diamond-cubic Ge in Fd-3m, interstitial Si, neutral / HSE (remark: from a small supercell, whose images affect the defect strongly) / distance from Si to Ge (the nearest Ge): 2.38 Å / stretching force constant between Si and Ge (the nearest Ge): 7.9 eV/Å² / distance from Si to Ge (the 2nd nearest Ge): 2.51 Å / stretching force constant between Si and Ge (the 2nd nearest Ge): 4.5 eV/Å² / distance from Si to Ge (the 3rd to 4th nearest Ge): 2.56 Å / stretching force constant between Si and Ge (the 3rd to 4th nearest Ge): 3.9 eV/Å²